{"formula": "NiAg2SiTe4", "sg": "I-42m", "xc": "BLYP", "N(E) within ~0.2 eV of E_F [states/eV per atom]": 0.654}